Computed values

| Formula | System | Theory | Remark | Quadrupole coupling eQVzz/h of ⁵⁹Co [MHz] |
|---|---|---|---|---|
| 4H-SiC | Co_Si, 4H polytype, charge 0, spin 1/2, on the hexagonal site of Si, about Cs symmetry, nucleus: Co with 4 C at 1.92 to 1.96 Å, part of the defect and with the most spin | DD-PBE0 on HSE06 geometries | not checked against measurements; may be spin-contaminated | -104 |
| baddeleyite-type HfO₂ | Co_Hf, charge -2, spin 3/2, about C1 symmetry, nucleus: Co with 6 O at 2.06 to 2.29 Å, part of the defect and with the most spin | DD-PBE0 on HSE06 geometries | not checked against measurements | 65.0 |